DFT results

[RPBE ΔSCF on r²SCAN+rVV10 geometries] clean (110) surface of tungsten, surface W atom (bonded to 10 W, and to Cl and Mo of the adsorbate; 0.1 Å above the adsorbate-free surface's top heavy atom; one of 2 alike) beside reacted MoOCl4 (split into Cl2Mo (on W), O (on W) and 2 × Cl (on W)), 0.88 nm⁻² coverage (remark: its lab check passed, but had no case like this; other products may be lower): W 4f7/2 core-level binding energy (CLBE, Fermi-level reference, aligned to one measured peak) = 31.46 eV, W 4f7/2 BE shift from the substrate signal = 0.07 eV